Computed values

At the r²SCAN+rVV10 level, v_Se^× (next to 2 Sn and 1 Ti) in a sheet of TiSnS3Se (36-atom cell) shows a net spin moment of the cell of 2 μB and a largest spin moment on one atom of 0.487 μB.
According to r2SCAN, Co_Au in Ba5Au2O8 (I4/mmm, tetragonal) (1 in 4) has a net spin moment of the cell of 2 μB and a largest spin moment on one atom of 1.686 μB.